{"compound": "tetragonal Pd4Au3Ge", "space_group": "#139", "method": "r2SCAN", "Im ε_inter at ħω = 3 eV": 10, "Im ε_inter at ħω = 5 eV": 6.5}
{"compound": "Sc4BiPTe2", "space_group": "P2/m", "method": "r2SCAN", "Im ε_inter at ħω = 0.5 eV": 8.1, "Im ε_inter at ħω = 0.75 eV": 5.1, "Im ε_inter at ħω = 1 eV": 8.2, "Im ε_inter at ħω = 1.25 eV": 12, "Im ε_inter at ħω = 1.5 eV": 11, "Im ε_inter at ħω = 2 eV": 9.6}